DFT results

Q: What does DFT (r2SCAN) give for Ca2Au6Si3 (space group P-62m, #189)?
A: The highest Γ-point phonon frequency without LO–TO splitting is 339 cm^-1, the lowest optic-mode frequency ω_opt,min is 44 cm^-1 and the frequency ω for in-phase motion of calcium and its periodic copies is 157.6 cm^-1.

Q: What does DFT (r2SCAN) give for Ca2La2MgTi3O12 (space group P1, #1)?
A: The ρ is 5.08 g/cc, the E_compound − E_competing phases is 14 meV/atom and the cohesion energy is 6.58 eV/atom.

Task: estimate the Boltzmann equation in the hybrid HSE06 result for GaGeO3 (space group P-31m).
Answer: relative coherence contribution to the lattice thermal conductivity at 300 K (BTE, HSE06) 1.62 %, HSE06 Boltzmann-transport lattice thermal conductivity anisotropy (highest/lowest direction) at 300 K 1.42, HSE06 lattice thermal conductivity along the least conductive direction at 300 K 20.3 W/(m·K), HSE06-BTE average phonon linewidth normalized by frequency at 300 K 1.29 % and orientationally averaged κph at T = 300 K from the BTE with HSE06 force constants 25.89 W/(m·K)

Q: What does DFT (r2SCAN) give for Sr2Nb2O7 (space group P-1)?
A: The ρ is 4.80 g/cc, the E_compound − E_competing phases is 71 meV/atom and the cohesion energy is 6.43 eV/atom.
Experiment gives Sr2Nb2O7 (Cmc21) a density of 5.1 g/cm³ (X-ray density).

Task: estimate the DFT (r2SCAN) result for Sc2RhGa (space group P4/mmm, #123).
Answer: current spin polarization P (majority minus minority) 0.00 %, minimum plasma frequency over all directions 4.57 eV, plasma frequency maximized over polarization directions 4.79 eV, resistivity × mean free path (ρλ) 12.8 10⁻¹⁶ Ω m², ρ × λ (best axis) 12.7 10⁻¹⁶ Ω m² and ρλ figure of merit along the least favorable axis 12.9 10⁻¹⁶ Ω m²

Q: What does r2SCAN+rVV10 give for a (103)-oriented surface of In4As3S (space group I-42m, #121)?
A: The work function Φ is 4.10 eV.

Task: estimate the DFT (r2SCAN) result for Mg2ScCr3S8 (space group R-3m, #166).
Answer: bulk modulus 83 GPa

Task: estimate the DFT (r2SCAN) result for Pd5Ag4 (space group I4/mmm, #139).
Answer: total magnetic moment per atom 0.00 μB/atom

Q: What does r2SCAN+D4 give for Cd3I2 (space group C2/m)?
A: The position of the strongest Raman peak above 50 cm⁻¹ is 77 cm^-1, the differential Raman cross-section per unit volume of the most intense peak above 50 cm⁻¹ is 10183.1 10⁻⁹ per cm and steradian, the total Raman efficiency S_tot for shifts above 50 cm⁻¹ without LO lines is 20424.4 10⁻⁹ per cm and steradian, the area of the most intense Raman band as a percentage of the total spectral area is 50 % and the highest Γ-point phonon frequency without LO–TO splitting is 196 cm^-1.

Q: What does DFT (r2SCAN) give for Ca2GeO4 (calcium orthogermanate) (space group Imma, #74)?
A: The ρ is 3.87 g/cc, the E_compound − E_competing phases is 92 meV/atom and the cohesion energy is 5.48 eV/atom.
When Ca2GeO4 (α) is measured, the density is 3.62 g/cm³.

Q: What does r2SCAN+rVV10 give for BaGeTeO6 (space group P-6c2, #188)?
A: The total magnetic moment per atom is 0.00 μB/atom.

Q: What does r2SCAN+U give for Gd2ZnTiO6 (space group P21/c)?
A: The atomic volume is 11.7 Å³/atom.